DFT results

With revPBE, we obtain for the (0001) surface plane of rhombohedral yttrium oxyfluoride (18.8-Å-thick slab) (remark: doubtful: it includes the strain energy of another functional's geometry) a surface energy of 0.72 J/m².

With optB86b-vdW, we obtain for MgZnO2 [Pmc21] a theoretical band gap of 2.15 eV. Experiment gives Mg0.5Zn0.5O (alloy) a band gap of 4.5 eV (film).

With GLLB-SC, we obtain for HfTiS4 [P21212] a hole mass (harmonic mean over directions) of 0.307 m_e.

With GGA-PBE, we obtain for Al_{Ru}⁰ in cubic RuNiAl₂ [Fm3̄m] (relative to the pure elements, supercell of 32 atoms) (remark: doubtful: it includes the strain energy of another functional's geometry) a formation energy of 1.97 eV.

With rev-vdW-DF2, we obtain for Sb substituting for Se (site 3 of 5) in Pt3SSe5 [P3m1] (5% Sb) a lattice constant a of 3.766 Å, a lattice constant c of 14.83 Å, a mean distance from the doped site to its 3 nearest neighbours of 2.648 Å and a change in volume per atom of 0.430 %.

Calculations on InBP2 [P3m1] with GGA-PBEsol yield a volume of 17.7 Å³ per atom.

With AM05, we obtain for Va_{Ge}⁰ (next to 2 Ge, 3 Si and 5 W) in orthorhombic WGeSi [Fmm2] (relative to the pure elements, supercell of 27 atoms) (remark: doubtful: it includes the strain energy of another functional's geometry) a formation energy of 2.31 eV.

Calculations on Va_{Se}⁰ in orthorhombic silicon diselenide (Si-rich limit, 36-atom supercell) with r2SCAN+rVV10 (remark: doubtful: it includes the strain energy of another functional's geometry) yield a formation energy of 1.56 eV.

Calculations on a free-standing 2D crystal of alpha-platinum(IV) oxide [P3̄m1] (4 ML) with WC yield a hole mass (harmonic mean over directions) of 1.864 m_e.

Calculations on Va_{Pb}⁰ in cubic KPb₂ [Fd3̄m] (24-atom supercell) with SCAN yield a density of states within about 0.4 eV of the Fermi level of 0.395 states/eV per atom.

Calculations on the (112̄0) surface plane of trigonal Sn₂GeSeTe₂ [P3m1] (6.4-Å-thick slab) with r2SCAN meta-GGA yield a surface energy of 0.33 J/m².

Calculations on the (11-20) surface of ilmenite NaSbO3 [R-3] (8.0 Å film) with r2SCAN meta-GGA yield an ionization energy of 7.20 eV.

With PET-OMAD-S (machine-learned potential), we obtain for rhombohedral Ga₇AsP₃Sb₃ [R3] a shear modulus (Hill average) of 36.11 GPa, a Young's modulus (Hill average) of 90.71 GPa, an elastic constant C11 of 117.0 GPa, an elastic constant C12 of 37.65 GPa, an elastic constant C13 of 30.61 GPa and an elastic constant C33 of 126.3 GPa.

With r2SCAN meta-GGA, we obtain for the (112̄0) surface plane of trigonal LN (7.6-Å-thick slab) an electron affinity of 4.36 eV. Experiment gives LiNbO3 (R3c) an electron affinity of 1.5 eV.

Calculations on a (010)-oriented film of NiCu₂ (~7 Å thick, outermost Cu replaced by Al) with GGA-PBE yield a theoretical band gap of 0.00 eV.

Calculations on Va_{Si}⁰ (site 1 of 2) in tetragonal LaSi₂TaO₈ [I4̄m2] (36-atom supercell) with GGA-PBEsol yield a mean outward shift of the defect site's first shell of neighbours of -0.223 Å and a largest shift of a host atom of 0.529 Å.